Computed values

PdRh (P$\bar{6}$m2), on the lattice of PtPd; DFT-PBEsol; bare c-axis plasma frequency ω$_p$,c: 5.601 eV; directionally averaged resistivity–mean free path product: 4.942 10⁻¹⁶ Ω m²; ρλ figure of merit for basal-plane transport: 4.766 10⁻¹⁶ Ω m²; ρλ product along [001]: 5.337 10⁻¹⁶ Ω m²
AlCuNiSr (R3m); DFT (r2SCAN) (remark: doubtful); bare c-axis plasma frequency ω$_p$,c: 2.783 eV; ρλ product along [001]: 35.26 10⁻¹⁶ Ω m²
ordered YTe$_{0.5}$S$_{0.5}$ (R$\bar{3}$m); DFT (r2SCAN) (remark: doubtful); bare c-axis plasma frequency ω$_p$,c: 1.188 eV; ρλ product along [001]: 142.2 10⁻¹⁶ Ω m²
La$_2$NiSi (R3m); DFT (r2SCAN) (remark: doubtful); bare c-axis plasma frequency ω$_p$,c: 2.263 eV; ρλ product along [001]: 34.35 10⁻¹⁶ Ω m²